Simulation summary

Compound  Symmetry  System  Theory  Result  measured
w-BN  P6₃mc, no. 186  biaxial ε∥ = +0.8%, (101̄0) plane  PBEsol  E_strain 2.246 meV/atom; average in-plane stress (tensile positive) 8.048 GPa  -
SiC  P3m1, no. 156  biaxial ε∥ = +3%, (101̄0) plane  PBE  CBM effective mass 0.37 m0  unstrained SiC (phase not stated): electron mass 0.6 m_e (mean value)
ordered Sn₀.₅Ge₀.₅O₂  Cmmm, no. 65  -1.5% strain applied along the [010] axis  r²SCAN  calculated band-gap energy 1.81 eV  -
ordered Si₀.₅Ge₀.₅  Cm, no. 8  at 1.5 GPa  PBEsol0  calculated direct band gap 2.163 eV  -
PtIr₂NiSi₄  Pm, no. 6  -  PBE  density of electronic states g(E) within roughly 0.2 eV on either side of the Fermi level 0.172 states/eV per atom  -
Ga2AlP3  I-4m2  at 4 GPa  GFN1-xTB (tight binding)  volume 21.0 Å³/atom  -
MnNbP₂  P3̄m1, no. 164  at 3 GPa  MACE-MPA-0 (machine-learned potential)  volume 14.0 Å³/atom  -
Sn₃Se₂Te  P3̄m1, no. 164  -  PBEsol  lowest ω_opt(Γ) (< 0 if imaginary) 35.90 cm^-1  -